DFT results

nickel gallium molybdenum oxide NiGa2MoO6 (space group C2/c, No. 15)
functional: r²SCAN+U
formation energy from the elements: -1.92 eV/atom

Y5Zn2Ga (space group I4/mcm)
functional: DFT (r2SCAN)
modulus of the gallium nuclear quadrupole coupling e²Qq/h: 15.6 MHz
highest pure quadrupole resonance frequency of gallium: 7.79 MHz

mercury indium neptunium iodide HgInNpI6 (space group P312, No. 149), 237Np Mössbauer effect
functional: DFT (r2SCAN)
chemical isomer shift of neptunium with respect to NpAl2: 27 mm/s

intermetallic La2Cu3InAl4 (space group P-4m2, No. 115)
functional: DFT (r2SCAN)
reflectivity at 450 nm: 55 %
reflectivity at 550 nm: 53 %
reflectivity at 633 nm: 51 %
reflectivity at 650 nm: 50 %